crystal & symmetry & theory & remark & K/G & longitudinal acoustic velocity [km/s] & shear sound velocity [km/s] & average sound velocity [km/s] & characteristic Debye temperature Θ [K] & minimum lattice thermal conductivity κ$_{min}$ [W/m·K] \\
\hline
LaNiRhSnAs & P4/nmm & r²SCAN & metallic, and in good metals electrons carry most of the heat & 2.87 & 4.46 & 2.18 & 2.45 & 271 & 0.68 \\